We ran DFT (r2SCAN) on CaCu$_{12}$ [No. 12] and found that its electronic DOS in a window of about ±0.4 eV centered on the Fermi energy is 0.301 states/eV per atom. We ran DFT (r2SCAN) on silicon replacing phosphorus in In$_{4}$N$_{2}$PAs [No. 156] (substituted fraction x = 1/4) and found that its lattice parameter a is 3.864 Å, its length of lattice vector c is 12.90 Å, its mean dopant-site bond length (CN = 4) is 2.494 Å and its relative variation of the volume per atom is 0.033 %. When Pd substituting for Pt in SrMgHfPt2 [I-4m2] (1 in 10) is calculated with DFT-PBEsol, the substitution energy E$_{sub}$ is 0.80 eV. We ran DFT (LDA) on the (100) surface plane of NpPd$_{2}$Ge$_{2}$ [No. 139] (8.2-Å-thick slab) and found that its magnetic moment per atom is 0.85 Bohr magnetons per atom. When a neutral hafnium vacancy defect in Hf$_{2}$NbC$_{3}$ [No. 164] (24-atom supercell, elemental reference states) is calculated with hybrid DFT (HSE06) (remark: doubtful: it includes the strain energy of another functional's geometry), the energy of formation is 8.95 eV. We ran TASK on the (10$\bar{1}$0) surface plane of β-Ca$_{3}$N$_{2}$ (5.3-Å-thick slab) and found that its conduction band minimum below the vacuum level is 0.79 eV. We ran hybrid DFT (HSE06) on a neutral selenium vacancy defect in a sheet of Mg$_{2}$SeI$_{2}$ (cell size N$_{atoms}$ = 35) and found that its E$_{vac}$ − E$_{VBM}$ is 4.98 eV. We ran DFT (r2SCAN) on a film, in (10$\bar{1}$0) orientation, of Y$_{3}$PSe$_{2}$ (roughly 14 Å in thickness, a {211} face of the cubic parent, outermost yttrium substituted with indium) and found that its electron work function is 4.16 eV. We ran DFT-PBEsol on the (100) surface of CaMgP [I4/mmm] (10.2 Å film) and found that its γ$_{surf}$ is 1.05 J/m2. When the (101) surface of V4WRu [P4/mmm] (11.3 Å film) is calculated with PET-OMat-S (machine-learned potential), the γ$_{surf}$ is 2.93 J/m2. We ran DFT-PBEsol on aluminum replacing zinc in Be$_{2}$ZnTe$_{3}$ [No. 9] (substituted fraction x = 1/6) and found that its substitution energy E$_{sub}$ is 1.42 eV. When a neutral Ga-on-Sc antisite (next to 3 C) in Sc4Ga2CN [P-3m1] (32-atom cell, from the pure elements) is calculated with SG4 (remark: doubtful: it includes the strain energy of another functional's geometry), the energy of formation is 1.69 eV.